Simulation summary

With hybrid DFT (HSE06), we obtain for NaBa2BrO6 in Fm-3m, no. 225 a computed least direct gap of 2.78 eV.
With DFT (r2SCAN), we obtain for the zinc manganese vanadium nitride Zn3MnVN4 in C2, no. 5 a largest atomic moment of 3.40 μB, a magnetisation of 0.04 T, a size of the spin polarisation at Fermi level of 28 % and a lead of parallel spins over the best other order of -184 meV per magnetic atom.
With DFT (r2SCAN), we obtain for the strontium ruthenium telluride SrRu2Te5 in Pmn2_1, no. 31 a volume of 30.3 Å³ per atom.
With DFT (r2SCAN), we obtain for the cobalt titanium nitride CoTi2N2 in P4/nmm, no. 129 a shear modulus of 158 GPa and a Young's modulus of 393 GPa.
Calculations on CuHgPCl in C2/m, no. 12 with r²SCAN+rVV10 yield a formation energy of -0.39 eV per atom.
Calculations on intermetallic RuAl2Sn4 in P4/mmm, no. 123 with DFT (r2SCAN) yield a magnetic moment of 0.00 μB per atom.
Calculations on the silver hafnium vanadium oxide Ag2HfV2O8 in P-3, no. 147 (non-spin-polarized) with r²SCAN+U yield a formation energy of -2.22 eV per atom.
With DFT (r2SCAN), we obtain for the iron cobalt nitride Fe3CoN in Pm-3m, no. 221 a magnetic moment of 1.98 μB per atom.
Calculations on the copper titanium sulfide CuTiS2 in Pm, no. 6 with r²SCAN+rVV10 yield a magnetic moment of 0.25 μB per atom.
Calculations on Zn3TeSe2 in Imm2, no. 44 with r²SCAN+rVV10 yield a volume of 24.2 Å³ per atom.
Calculations on the yttrium zirconium oxide Y2Zr4O11 in C2/m, no. 12 with hybrid DFT (HSE06) yield a computed band gap of 5.12 eV.
Calculations on Cd4AlPTe4 in P-42_1m, no. 113 with r²SCAN+rVV10 yield a density of 5.35 g/cm³, an energy above competing phases of 50 meV/atom and a cohesive energy of 2.77 eV/atom.
With r²SCANh, we obtain for olivine-type Mg2GeS4 a formation energy of -1.19 eV per atom.
Calculations on intermetallic NiPd in P4/mmm, no. 123 with PBEsol+DMFT at 600 K with a fixed double counting yield a magnetic ions' share of the states at the poorer edge of the gap by DMFT, taken as 0 if there is no gap or a wide band sets it of 0.00 %.
Calculations on Ni3InIO8 in R-3m, no. 166 (start: HSE06) with spin-polarised G0W0 from HSE06 yield a margin from the conduction edge up to the lowest empty d level by G0W0 from HSE06 of 2.40 eV.
Calculations on KNiSb in Cmcm with DFT (r2SCAN) yield a magnetic moment of 0.00 μB per atom.